Calculated properties

Within hybrid DFT (HSE06), GaAl4N5 [I-4] is found to have a calculated smallest direct gap of 4.90 eV and a calculated E$_{gap}$ with SO coupling of 4.59 eV. Within DFT (r2SCAN), CdPt$_{2}$Ti [Pmmn] is found to have a total magnetic moment per atom of 0.00 Bohr magnetons per atom. The (10$\bar{1}$0) facet of theta-TaN [P$\bar{6}$m2] was studied in RPBE, where its DFT-RPBE adsorption energy E$_{ad}$ of molecularly adsorbed N$_{2}$ equals -1.73 eV. GaAlP2 [I-42d] was studied in DFT (r2SCAN), where its shear elastic modulus equals 54 GPa and its Young's modulus (Y) equals 136 GPa. Bi3TeS2 [P-3m1] was studied in r2SCAN+rVV10, where its total magnetic moment per atom equals 0.00 Bohr magnetons per atom. Within DFT (r2SCAN), Co2Ni5Ga4Sb4 [R-3m] is found to have a total magnetic moment per atom of 0.00 Bohr magnetons per atom. Within hybrid DFT (HSE06), TiAs$_{2}$O$_{5}$ [Pbcn] is found to have a total magnetic moment per atom of 0.00 Bohr magnetons per atom. Within r2SCAN+D4, the (211) surface of AlTe3 [Ibam] (remark: perhaps lowered by a distortion) is found to have a surface formation energy of 0.15 J/m2. GaFe$_{2}$B$_{2}$ [Pmmn] was studied in DFT (r2SCAN), where its total magnetic moment per atom equals 0.69 Bohr magnetons per atom. Within r2SCAN+rVV10, the (221) facet of AlZnPt$_{2}$ [P4/mmm] is found to have a work function φ of 4.55 eV. Within DFT (r2SCAN), LuRbCs$_{2}$H$_{6}$ [I4/m] is found to have a formation energy of -0.39 eV per atom. NaCo3O6 [C2/m] was studied in DFT-PBEsol, where its mean atomic volume equals 11.2 Å3/atom. Ba$_{2}$Ge$_{2}$BN [Imm2] was studied in r2SCAN, for its lowest face, where its specific surface energy equals 0.05 J/m2 and its work function Φ equals 1.41 eV. ordered In$_{0.875}$Al$_{0.125}$P [F$\bar{4}$3m] was studied in r2SCAN+rVV10, where its elongation of the equilibrium crystal shape equals 1, its Wulff shape flatness equals 1, its relative area of the most exposed facet family in the Wulff construction equals 91 %, its Wulff-averaged surface energy equals 0.89 J/m2, its formation energy of a 5 nm nanoparticle equals -0.212 eV per atom and its degree of sphericity of the equilibrium crystal habit equals 0.92. Within DFT (r2SCAN), ZnB4N4 [P-3m1] is found to have a formation energy of -1.19 eV per atom. Within HSE06+D3, Ti$_{6}$BiS$_{13}$F [R3] is found to have a mean atomic volume of 20.8 Å3/atom. rhombohedral AlNdO$_{3}$ was studied in DFT (r2SCAN), where its bulk modulus B equals 208 GPa. Within r2SCAN+rVV10, Zn$_{3}$Ir$_{2}$Ni$_{8}$Sr$_{6}$NaSi$_{2}$ [P2$_{1}$/m] is found to have a formation energy of -0.27 eV per atom. Within DFT-PBEsol, MgHfN2 [R-3m] is found to have a bulk modulus B of 193 GPa. Within DFT (r2SCAN), Ni3Se8 [R-3] is found to have a mean atomic volume of 19.4 Å3/atom. Al$_{2}$Ba$_{6}$TeO$_{12}$ [Fmmm] was studied in r2SCAN+rVV10, where its calculated density equals 6.26 g/cm^3, its E$_{compound}$ − E$_{competing}$ phases equals 48 meV atom⁻¹ and its cohesive energy per atom equals 5.60 eV per atom. Within the study of doping limits (r2SCAN, against HSE06's band edges), Cu$_{2}$KPS$_{4}$ [P3$_{2}$21] is found to have a lowest Fermi level attainable by p-type doping, referenced to the VBM of -0.08 eV and an n-type Fermi-level pinning position below the conduction band edge of 1.54 eV. AuYO$_{2}$ [R$\bar{3}$m] was studied in DFT (r2SCAN), where its interband spacing to the next-higher band at the electron band edge equals 1.87 eV, its minimum VB1–VB2 splitting over states near the VBM equals 0.48 eV, its hole effective mass in the lightest direction equals 0.74 m_e, its hole effective mass in the heaviest direction equals 5.10 m_e, its energy separation between the VBM and the opposite-spin valence band edge equals 0.00 eV and its splitting between the top two valence bands at the VBM equals 0.59 eV. Within r2SCAN+rVV10, SiC [Pm$\bar{3}$n] is found to have a shear elastic modulus of 115 GPa and a Young's modulus (Y) of 285 GPa. Experimentally, SiC (α (mainly 6H), P63mc) has a Young's modulus of 423 GPa (ceramic, pressureless sintered with B, residual graphite, density 3.163 g/cm3, ultrasonic wave speeds). Experimentally, SiC (α, P63mc) has a shear modulus of 197 GPa. Within r2SCAN+rVV10, ZnNa$_{2}$SiSe$_{4}$ [I$\bar{4}$2m] is found to have a total magnetic moment per atom of 0.00 Bohr magnetons per atom. The (001) facet of Ir$_{8}$K$_{5}$B$_{8}$ [I4/mmm] was studied in r2SCAN+rVV10, where its work function φ equals 2.74 eV. Within r2SCAN+U, FeMgO$_{2}$ [Pmmn] is found to have a formation energy of -2.23 eV per atom. The (001) surface of Ti2GaGeC [P21/m] was studied in DFT (r2SCAN), where its surface formation energy equals 1.44 J/m2. Within DFT (r2SCAN), the (001) facet of Al$_{2}$ZrGe [I4/mmm] is found to have a surface formation energy of 1.27 J/m2. RuLa$_{2}$ [I4/mmm] was studied in r2SCAN+rVV10, where its calculated density equals 7.19 g/cm^3, its E$_{compound}$ − E$_{competing}$ phases equals 146 meV atom⁻¹, its cohesive energy per atom equals 5.20 eV per atom and its D(E$_{F}$) equals 0.71 per eV per atom. Within DFT (r2SCAN), Ni6Pd5Ge6 [I4/mmm] is found to have a formation energy of -0.38 eV per atom. Y3Ga3Ir2O12 [Ia-3d] was studied in hybrid DFT (HSE06), where its calculated E$_{gap}$ equals 3.16 eV.